Calculated properties

r2SCANh+SOC gives YTiNO2 (I212121, #24) a cell volume per atom of 11 Å³ per atom.
GGA-PBEsol predicts that CaYSe2 (R-3m, #166) has a lowest zone-center optical phonon frequency (negative if imaginary) of 148.8 cm⁻¹, a phonon contribution to the basal-plane electrical resistivity at 300 K of 22.51 μΩ cm, a c-axis resistivity due to electron-phonon scattering at 300 K of 31.35 μΩ cm, a dimensionless electron–phonon coupling λ_el-ph of 0.339 and a conduction-electron mean free path at 300 K of 7.353 nm.